DFT results

Compound	Space group	Case	Functional	Remark	Result
CuIr2Zr	P4/mmm	-	PET-OMat-S (machine-learned potential)	-	G_H 96.95 GPa; Young's modulus (Voigt–Reuss–Hill average) 252.3 GPa; stiffness matrix element C11 301.8 GPa; stiffness matrix element C12 151.7 GPa; stiffness matrix element C13 171.1 GPa; stiffness matrix element C33 314.0 GPa
Y2Ru3Ni	R-3m	on the lattice of Sc2Ru3Ni	LAK	-	DOS near E_F (about ±0.2 eV) 0.501 states/eV per atom
Ga3Pd2	P-3m1	constrained to the Pd2Al3 lattice	r²SCAN	-	min. optical phonon freq. at Γ (imag. as negative) 99.54 cm-1
NbPbO3	Pm-3m	constrained to the BaNbO3 lattice	MACE-MPA-0 (machine-learned potential)	-	min. optical phonon freq. at Γ (imag. as negative) -51.33 cm-1
BiScLi2Te4	P2/m	-	rMS-RPBEl	-	formation energy -0.87 eV atom⁻¹
1T-titanium(IV) sulfide	-	strained +1.12% in shear between [11-20] and [1-100]	HSE06+D3(BJ)	-	min. optical phonon freq. at Γ (imag. as negative) 148.8 cm-1
NbTa	Fd-3m	-	HSE	-	DOS near E_F (about ±0.2 eV) 1.128 states/eV per atom; mean carrier speed at the Fermi energy 6.493 10⁵ m/s; G_H 47.04 GPa; Young's modulus (Voigt–Reuss–Hill average) 130.3 GPa; stiffness matrix element C11 264.7 GPa; stiffness matrix element C12 151.5 GPa
Al3NiTa2	P63/mmc	at p = 5 GPa	SOGGA	-	cell volume per atom 14.0 Å3/atom
AlRh2Li	Fm-3m	-	r²SCAN	-	ρ_calc 7.872 g/cm³; mean nearest-neighbor separation 2.542 angstrom; a 5.870 angstrom; average distance from the Li site to its 8 nearest neighbors 2.542 angstrom
Cu5Mg	P6/mmm	-	r²SCAN	-	phonon-limited basal-plane resistivity at 300 K 8.775 μΩ-cm; c-axis electron-phonon resistivity at 300 K 5.066 μΩ-cm; dimensionless electron–phonon coupling λ_el-ph 0.358; electron MFP at 300 K 14.29 nm
Sr3BaCl4F4	I4mm	-	SG4	-	computed band gap 4.40 eV
Mg2SeTe	P3m1	at p = 1.5 GPa	HSE	-	computed E_g^dir 2.719 eV
ZrPtS2Se2	P3m1	on the lattice of TiPtS2Se2	GW (G0W0 from r²SCAN)	-	computed E_g^dir 1.482 eV
AlGa6Sb7	I-4m2	-	GGA-PBEsol	without LO-TO splitting	highest-frequency Γ mode without LO–TO splitting 330 cm-1
ScZnRhO4	Imma	+0.75% biaxial strain in the (100) plane	MACE-MPA-0 (machine-learned potential)	-	cell volume per atom 11.9 Å3/atom
Rh3MgIn2	P-3m1	-	PET-OMAD-S (machine-learned potential)	-	bulk modulus K 152 GPa